r2SCAN+U run on Co0.25Mg0.75F2 (P42/mnm), random alloy finished: mean nearest-neighbour Co–F distance = 2.04 angstrom, mean nearest-neighbour Mg–F distance = 1.99 angstrom
hybrid DFT (HSE06) run on W₂MoSe₆(0001) surface (P3m1), terminated by Se over W, Se, Se, W, Se and Se, from the bulk band edges finished: conduction band minimum below the vacuum level = 3.76 eV
hybrid DFT (HSE06) run on TiO2 (P42/mnm), Au migration by the interstitial mechanism, rutile, charge +3 (remark: The test that the top is a first-order saddle didn't settle) finished: barrier to migration in the [0 0 1] direction = 0.93 eV
DFT (r2SCAN) run on Y₁₁In₆Ge₄(101) surface (I4/mmm), terminated by 2 In over Y finished: directionally averaged tensile surface stress = 1.2 N/m
DFT (r2SCAN) run on LaNiSb (F-43m), (111) surface, ending in Sb over Ni, from the bulk band edges finished: conduction band minimum below the vacuum level = 4.77 eV
hybrid DFT (HSE06) run on monoclinic HfO₂ (P2₁/c), Nb_Hf–Mg_Hf center (remark: shallow levels aren't counted) finished: lowest stable charge state = -3 e
DFT (r2SCAN) run on NbV₂S(010) surface (Cmcm), terminated by S over 2 V finished: shift of the outer S atoms toward the vacuum, relative to the slab midplane = 0.02 angstrom
hybrid DFT (HSE06) run on AgZnPO₄ (P2₁), point defect F_O, 2a (0.33, 0.47, 0.16) finished: (+1/-1) transition level above the valence band = 3.36 eV, (+1/-1) transition level below the conduction band = 0.53 eV
DFT (r2SCAN) run on Mg₅In₆Sn(123) surface (Immm), terminated by Mg₅In₆Sn over Mg₅In₆Sn finished: E_surf = 0.47 J/m²
DFT (r2SCAN) run on baddeleyite (ZrO₂), N_O–Cl_O center (remark: Cl_O–N_O(+5) may not be converged) finished: (+5/+3) transition level above the valence band = 0.54 eV
DFT (r2SCAN) run on In₂AlN₃(110) surface (Cmc2₁), terminated by InAlN over N, from the bulk band edges finished: IP = 5.67 eV
DFT (r2SCAN) run on TaNbGaC (P63/mmc), random alloy finished: mixing energy per atom (ΔE_mix) = -3.0 meV/atom, enthalpic interaction parameter = -0.024 eV per shared site, mass density = 10.32 g/cm3, excess volume over the linear Vegard interpolation between end members = 0.0 %
r2SCAN+rVV10 run on YTe₂(100) surface (P4/nmm), terminated by YTe₂ over YTe₂ finished: E_surf = 0.57 J/m²
DFT (r2SCAN) run on Fe2NiGa (F-43m), (111) surface, ending in Fe over Ni finished: workfunction = 4.07 eV
hybrid DFT (HSE06) run on SrIn₂S₄ (Fddd), point defect Sᵢ finished: (+2/0) transition level above the valence band = 0.85 eV, (+2/0) transition level below the conduction band = 2.37 eV, (0/-2) transition level above the valence band = 2.25 eV, (0/-2) transition level below the conduction band = 0.97 eV
r2SCAN+rVV10 with HSE06 band edges run on Ba₃Si₂As₄ (C2/c), point defect V_As, 8f site, fractional coordinates 0.24, 0.43, 0.25 (remark: further charges may be stable) finished: zero-phonon line for electron capture in charge state +3 = 1.13 eV, relaxation energy E_rel (electron capture, initial charge +3) = 0.64 eV, mean energy of the phonons coupled to electron capture by a center of charge +3 = 8 meV, Huang–Rhys factor S (lower bound, electron capture, q = +3) = 78.2, classical barrier for electron capture by multiphonon emission at a center of charge +3 = 0.09 eV, luminescence band maximum for radiative capture of an electron by the defect with charge +3 = 0.48 eV